CdPtNiZn in I-4m2 by r²SCAN -> basal-plane ρλ 12.48 10⁻¹⁶ Ω m², ρ × λ parallel to the c axis 7.530 10⁻¹⁶ Ω m²
SrLu₂S₂H₄ in I4/mmm by HSE06 -> V/N 14.6 Å3/atom